{"formula": "(Li, Ta) co-doped layered hexagonal AlN with 12.5% Li and 12.5% Ta on the cation sites, layers held flat", "case": "fully relaxed Al₃₆Li₆Ta₆N₄₈ supercell, one special quasi-random structure", "xc": "r2SCAN+rVV10", "average AIM (Bader) charge of Al [e]": 2.52, "average AIM (Bader) charge of Ta [e]": 2.55, "average AIM (Bader) charge of Li [e]": 0.88, "average AIM (Bader) charge of N [e]": -2.32}
{"formula": "interstitial Ga solute atom in hydrogenated amorphous silicon carbonitride SiCN:H (21% H)", "case": "charge state q = 0, arithmetic mean over cells", "xc": "DD-PBE0 on r2SCAN geometries", "remark": "not checked against measurements; the glass is a bond-switching model; the guest binds to a flaw of the glass in some cells; charge or spin leaves the guest in some cells", "E_m (10 Å, from lowest-energy site) [eV]": 2.99}
{"formula": "monoclinic hafnium oxide", "case": "Lu_Hf–W_Hf, charge -1, spin 1, about C1 symmetry, nucleus: Lu with 7 O at 2.15 to 2.35 Å, part of the defect, 3.3 Å from the atom with the most spin", "xc": "DFT-HSE06", "remark": "the isotropic part lacks core polarization", "A_iso(¹⁷⁵Lu) [MHz]": 11.3, "anisotropic ¹⁷⁵Lu hyperfine constant b (A∥ = a + 2b) [MHz]": 0.60}
{"formula": "H-terminated 4H-SiC(0001̄) (one H per top C atom) after adsorption of 8.1 H per nm²", "case": "reaction 1/2 H2(g) → H(surface), 0.98 nm² supercell", "xc": "r2SCAN+rVV10", "remark": "this method missed its lab check on metals; a rebuilt layer, which a real surface needn't reach; on the hexagonally stacked one of this polytype's two terraces", "integral reaction energy at this coverage, averaged from zero coverage [eV]": 0.13, "average ΔE of reaction over the coverage range from 6.1 per nm² to the present coverage [eV]": 0.30}
{"formula": "sapphire (alumina)", "case": "Y_Al–Va_O, net magnetization 0 μB (q = 0), 1 μB (q = -1)", "xc": "HISS", "mass-weighted displacement ΔQ between charge states 0 and -1 [amu^½ Å]": 1.88, "peak atomic displacement for the 0/-1 charge-state pair [Å]": 0.17}
{"formula": "Si–F bond cleavage in Si(OH)₃-F by OH⁻ in aqueous solution", "case": "A-type (associative) path, +1 explicit H2O, 1 M etchant", "xc": "ωB97M-V/C-PCM//B3LYP-D4", "remark": "this method missed its lab check; with so few waters the separated reactants lie too high, so the etchant seems too reactive", "Gibbs free energy of the reactant complex relative to the separated reactants at 25 °C [kJ/mol]": -53.4, "Gibbs energy of activation for TS1 measured from the separated reactants (Si-O formation and H transfer, 25 °C) [kJ/mol]": -13.3, "Gibbs energy of the addition intermediate at 25 °C measured from the isolated reactants [kJ/mol]": -63.3, "ΔG‡(TS2) with respect to the separated reactants for Si–F bond scission at 25 °C [kJ/mol]": -51.7, "ΔG of the product complex vs. separated reactants (25 °C) [kJ/mol]": -72.9}
{"formula": "amorphous mixed oxide of indium, gallium and zinc in the atomic proportions 4:2:3", "case": "Zn atom (bonded to 5 O; 3.72 Å from the defect) at an O vacancy (charge 0; the missing O was bonded to 2 In and 1 Zn; nearest metals In at 1.8 Å, Zn at 2.0 Å, In at 2.1 Å, In at 3.5 Å and Ga at 3.5 Å)", "xc": "DFT-r2SCAN", "remark": "such values missed their lab check; a learned potential made the glass", "zinc-67 quadrupolar coupling C_Q [MHz]": 21.2, "quadrupolar asymmetry parameter η_Q": 0.23}
{"formula": "Zr–N bond-breaking reaction of ZrF₃-NH₂ (a cluster representing an oxidized zirconium nitride surface) with F⁻ in water", "case": "explicit solvation by 3 further H2O, 1 mol dm⁻³ etchant, mechanism in which the metal first coordinates the new ligand", "xc": "PBE0-D3(BJ)/SMD//B3LYP-D4", "remark": "this method missed its lab check; the change with temperature is unreliable; the metal has fewer neighbors than in many solids, so may react far more easily than its film; the metal may hold too few waters; ωB97M-V's barriers on metals are below measured ones", "log10 of the Eyring rate constant per bond (s⁻¹) at 80 °C and 1 M etchant": 5.1}
{"formula": "Zn₂SnO₄ (P₄₁₂₂) doped to 1.5×10²¹ cm⁻³ with Ge on the Sn sublattice (12.5% of sites)", "case": "periodic neutral impurities, r2SCAN lattice of the undoped host, spin-orbit coupling neglected", "xc": "LAK on r2SCAN geometries", "remark": "not checked against measurements", "root-mean-square matrix element for electron scattering by dopants, multiplied by the cell volume, at wavevector transfer 0.81 Å⁻¹ and 1.69 eV from the band edge [eV Å³]": 11}
{"formula": "wurtzite aluminum nitride", "case": "Zr_Al–Va_Al, charge -1, spin 1/2, about C1 symmetry, nucleus: N with 3 Al at 1.87 to 1.89 Å, with the most spin", "xc": "r2SCAN on HSE06 geometries", "remark": "in a test radical the isotropic part was over 25% off the all-electron value", "isotropic ¹⁴N hfcc [MHz]": 49.8, "nitrogen-14 anisotropic hyperfine parameter (A∥ − a)/2 [MHz]": 36.0}
{"formula": "the transition state of the gas-phase ligand exchange MoHCp(CO)3 + Zn(C2H5)2 → Mo(C2H5)Cp(CO)3 + ZnH(C2H5)", "case": "singlet path", "xc": "ωB97X-D3(BJ)", "d(Zn–H) of the forming bond [Å]": 1.60, "Mayer bond order (MBO) of the Zn–H bond being formed": 0.76}
{"formula": "TaN(001)/m-HfO₂(001)/TaN(001) stack", "case": "O atom (bonded to 1 Al at 1.81 Å and 2 Hf at 1.96 to 2.12 Å; bonded to the added Al; 2.0 Å into the monoclinic HfO2(001) from the electrode's outer plane) at Al on Ta's site (0.3 Å outside the electrode's outer plane) in a stack", "xc": "DFT-r2SCAN", "remark": "one small model of the interface; the stack has a lower, rebuilt form; includes a wider rearrangement of the stack", "q_Bader(O) in the ground state [e]": -1.50, "occupancy gain of the atom carrying the core hole (states within about ±1 eV of E_F)": 0.01}
{"formula": "o-phase Hf₀.₅Zr₀.₅O₂ MIM stack (TiN(111) electrodes, O excess of 5.6 atoms nm⁻²)", "case": "added Al atom (bonded to 4 O at 1.78 to 1.82 Å; 3.1 Å into the orthorhombic Hf0.5Zr0.5O2 from the electrode's outer plane that the polarization points away from) at Al on Zr's site (3.1 Å into the orthorhombic Hf0.5Zr0.5O2 from the electrode's outer plane that the polarization points away from) in a stack", "xc": "r2SCAN ΔSCF", "remark": "atoms' shifts narrowly missed their lab check; one small model of the interface; the oxide has a head-to-head domain wall; the oxide's binding energies are probably too high", "Al 2p CEBE (zero at E_F, scale calibrated to one measured line) [eV]": 75.31}
{"formula": "Al(N(CH3)2)3 adsorbed on Al-terminated RuAl(100) precovered with 14.9 Al per nm²", "case": "supercell area of 1.61 nm²", "xc": "optB88-vdW//rev-vdW-DF2", "remark": "the same calculation in rev-vdW-DF2 missed its lab check on clean surfaces; the surface itself rearranges; the layer is metastable", "adsorption energy, with more negative values meaning stronger binding [eV]": -2.52, "change in adsorbate binding energy from the clean surface (positive = weakened, negative = strengthened) [eV]": 0.54}
{"formula": "alpha-quartz germanium dioxide", "sg": "No. 152", "case": "Al_Ge–Si_Ge, charge 0, spin 1/2, about C1 symmetry, nucleus: O with 1 Ge at 1.82 Å and 1 Al at 1.87 Å, with the most spin", "xc": "r2SCAN on HSE06 geometries", "remark": "HSE06, which gave the structure, may spread the hole too far", "eQV_zz/h at the ¹⁷O nucleus [MHz]": -9.54, "net spin within the atom's Voronoi cell [electrons]": 0.681}
{"formula": "a-In-Zn-O (cation ratio In:Zn = 5:1)", "case": "In atom (with a share of the trapped electrons; neighbours O at 2.11, 2.14, 2.19 and 2.27 Å; nearest metal In at 2.87 Å; 4.05 Å from the defect) at interstitial H (charge -1; as a hydroxyl; nearest metals Zn at 2.5 Å, Zn at 2.6 Å, In at 2.7 Å, In at 2.7 Å and In at 2.8 Å)", "xc": "LAK on r2SCAN geometries", "remark": "such values missed their lab check, which had only other elements; a learned potential made the glass; it may ionize in a larger cell; metals trap two of the electrons, and in HSE06 such forms are almost never as stable as charge +1", "¹¹⁵In NMR quadrupolar coupling parameter C_Q [MHz]": 203, "quadrupolar asymmetry parameter η_Q": 0.44}
{"formula": "reaction AlH(acac)* → AlH* + acac* on Al/Cu-terminated η2-CuAl(001) (axes b < c < a)", "case": "acac: acetylacetonate", "xc": "harmonic transition-state theory on RPBE//rev-vdW-DF2", "remark": "a much lower path may exist; DFT didn't follow the whole path", "log10 of the forward rate coefficient in s⁻¹ at 200 °C": 1.6, "log10 of the forward rate coefficient in s⁻¹ at 300 °C": 3.9, "log10 of the forward rate coefficient in s⁻¹ at 400 °C": 5.6, "log10 of the reverse rate constant in s⁻¹ at 300 °C, per site at unit coverages": 5.6}
{"formula": "gaseous GeMe2", "case": "name: dimethylgermanium", "xc": "binary-encounter-Bethe (BEB) theory on G0W0 levels//ωB97X-D3(BJ)", "remark": "not checked against measurements; a structure keeps a stray imaginary mode", "total ionization cross section at an incident electron energy of 10 eV [Å²]": 0.450, "total ionization cross section at an incident electron energy of 12 eV [Å²]": 1.18, "total ionization cross section at an incident electron energy of 15 eV [Å²]": 2.42, "total ionization cross section at an incident electron energy of 20 eV [Å²]": 5.06, "total ionization cross section at an incident electron energy of 30 eV [Å²]": 8.41, "total ionization cross section at an incident electron energy of 50 eV [Å²]": 10.6}
{"formula": "a-In-Ga-O (cation ratio In:Ga = 1:1)", "case": "O atom (bonded to 2 In and 2 Ga; 2.52 Å from the defect) at an O vacancy holding two H (charge +2; as one H on metal and a hydroxyl; the missing O was bonded to 3 In and 1 Ga; nearest metals In at 2.0 Å, In at 2.2 Å, Ga at 2.4 Å, In at 2.8 Å and In at 3.8 Å)", "xc": "HSE06 on r2SCAN geometries", "remark": "such values missed their lab check; a learned potential made the glass", "oxygen-17 quadrupolar coupling C_Q [MHz]": -3.14}
{"formula": "bare GaAs(110) surface", "case": "Cl atom (bonded to B; Cl-B 1.80 Å) of intact adsorbed BCl3, adsorbed at a surface density of 0.74 × 10¹⁴ per cm²", "xc": "PBEsol ΔSCF on r2SCAN+rVV10 geometries", "remark": "not checked against measurements", "ΔBE(Cl 2p3/2) vs. Cl bonded to B in BCl₃(g) [eV]": -2.74}
{"formula": "c-silicon", "case": "Se_Si–Zn_Si, ground-state structure at each charge state q", "xc": "DFT-r2SCAN", "minimum principal component of the elastic dipole tensor for q = 0 (positive = expansive) [eV]": 2.9, "P_2 (q = 0), elastic dipole tensor eigenvalue with P_1 ≤ P_2 ≤ P_3 (positive for expansion) [eV]": 3.8, "P_1 in the 0 charge state (elastic dipole principal values ordered P_1 ≥ P_2 ≥ P_3, positive for dilatation of the crystal) [eV]": 3.8}
{"formula": "GaN(0001) with 75 % Cl coverage relative to top-layer Ga", "case": "ligand transfer Cl* + Zn(C2H5)2 → C2H5* + ZnCl(C2H5), which hands C2H5 to a top Ga atom (originally bonded to 3 N and 2 Cl), 1.05 nm² supercell", "xc": "r2SCAN+rVV10", "remark": "other bonds change too; the polar slab has an unscreened field", "length of the C–Ga bond formed in the reaction, in the product geometry [Å]": 1.97}
{"formula": "reaction of Pt(OH)Cl(CO)₂ with H₂O to form Pt(OH)₂(CO)₂ and HCl in the gas phase", "xc": "ωB97X-D3(BJ)", "298 K reaction entropy at 1 bar [J/(mol K)]": -0.3, "change in zero-point energy on reaction [kJ/mol]": -5.4}
{"formula": "Pca2_1 ZrO₂ (100) slab in vacuum (6 cation layers)", "case": "polar axis along c, 1×2 supercell, clean surfaces, 1 Ba substituting for Zr in the outermost cation layer, 1 O vacancy, both per 51 Å² supercell", "xc": "one-shot HSE06 on r2SCAN+rVV10 orbitals and geometries", "remark": "not checked against measurements; the doped film is only metastable", "doping energy per Ba atom, rock-salt BaO source and m-ZrO₂ sink [eV per Ba]": -1.124}
{"formula": "luzonite-type Ga₃AlAs₄", "case": "Ruᵢ, atomically ordered alloy", "xc": "r2SCAN with HSE06 band edges", "remark": "a lower state may be missing; such peaks were too low in GaN", "luminescence band maximum for radiative capture of an electron by the defect with charge +1 [eV]": 0.84}
{"formula": "a-In-Ga-O (cation ratio In:Ga = 2:1)", "case": "O atom (neighbours Ga at 2.01 Å (which has 6 O), In at 2.07 Å (6 O), In at 2.11 Å (6 O)), sample 3, generated by quenching, no defect introduced, smeared by 1 eV, energy axis anchored to the peak position measured for ZnO", "xc": "r2SCAN with a full core hole", "remark": "not checked against measurements; a learned potential made the glass", "X-ray absorption cross-section σ at O K-edge peak 1 of 2 [Mb]": 0.79, "σ_abs at O K-edge peak 2 of 2 [Mb]": 0.93}
{"formula": "H_i in the interfacial region of SiO₂ on Ge(001)", "case": "d = 2.4 Å from interface 2 into a-SiO₂, bonding: 1 O (q = +1), 1 H (q = -1)", "xc": "DFT-HSE06", "remark": "one site in one model; one charge is only metastable; the defect moves or rebonds away from this site; its depth differs with its charge; this method missed its lab check; includes rebonding", "mass-weighted displacement ΔQ between charge states +1 and 0 [amu^½ Å]": 7.2}
{"formula": "one O₂ molecule on free-standing monolayer h-BN with a four-atom pore (one N and its three nearest neighbours) whose 6 edge atoms are each terminated by one H", "xc": "r2SCAN+rVV10", "remark": "r2SCAN+rVV10 missed its lab check on the few such cases measured", "ΔE (free gas → permeation TS) [eV]": 0.83, "physisorption binding energy E_b (negative for a bound state) [eV]": -0.159, "activation energy for permeation from the physisorbed state [eV]": 0.99}
{"formula": "near-interfacial V_In defect containing 3 added H atoms, a-HfO₂ on a-In₂O₃", "case": "3.0 Å into the a-In₂O₃ from interface 1", "xc": "TASK", "remark": "one site in one model; one charge is only metastable; the glass itself may hold the carrier; the same calculation in HSE06 missed its lab check", "Fermi level above the amorphous In₂O₃ VBM at which charge states +1 and 0 have equal formation energy [eV]": -0.15}
{"formula": "surface-fluorinated rutile-type SnO₂(110) with an areal F density of 9.3 nm⁻²", "case": "reaction Sn(tfac)3* + F* + Htfac(g) → Sn(tfac)4* + HF(g) (tfac = trifluoroacetylacetonate) at a top Sn atom (originally bonded to 5 O and 1 F), 1.29 nm² supercell", "xc": "RPBE//r2SCAN+rVV10", "remark": "not checked against measurements; a state may be metastable; crowded by its periodic images; sensitive to the slab's thickness; the last uptake includes an O atom's return to its site", "reaction energy of ligand uptake [eV]": 0.54}
{"formula": "gas-phase protolysis Co(EtCp)2 + N2H4 → Co(NH2NH)(EtCp) + EtCpH", "case": "EtCpH: 1-ethylcyclopentadiene", "xc": "ωB97X-D3(BJ)", "newly formed Co–N bond distance in product 1 [Å]": 1.84, "BO_Mayer(Co–N) of the new bond in product 1": 1.42, "Hirshfeld charge q(Co) in the first product [e]": 0.11, "length of the newly formed H–C bond in the second product [Å]": 1.11, "Mayer bond order of the new H-C bond in the second product": 0.92}
{"formula": "H₃O⁺-assisted cleavage of the Ge–Si bond by HF in water for the GeH(SiH₃)₂-SiH₃ cluster model of SiGe", "case": "+3 explicit H2O, [etchant] = 1 mol/L, preassociated, dissociative", "xc": "r2SCAN-D4/SMD//B3LYP-D4", "remark": "this method missed its lab check; ωB97M-V's barriers for Ge and SiGe are far above those from measured etch rates", "Gibbs energy of activation at 25 °C taken as the largest increase from the reactants or any preceding minimum [kJ/mol]": 180.4, "log₁₀(k_TST/s⁻¹) per bond (25 °C, [preassociated etchant] = 1 M)": -18.8}